First-principles data

Crystal & System & Theory & Remark & E$_B$(C 1s) (adsorbate-free surface E$_{vac}$ = 0, calibrated to one experimental line) [eV] \\
\hline
CH$_3$-terminated amorphous SiO$_2$ (4.1 Si-CH$_3$ nm⁻²) & C atom (in C7H6O; bonded to H and 2 C; one of 5 alike) of reacted benzaldehyde (turned into C8H9O (with CH3 from the slab, on Si)), surface coverage 0.69 nm⁻² & r2SCAN ΔSCF on r2SCAN+rVV10 geometries & its lab check passed, but had no case like this; one small patch, and a learned potential made the glass; other products may be lower & 289.13 \\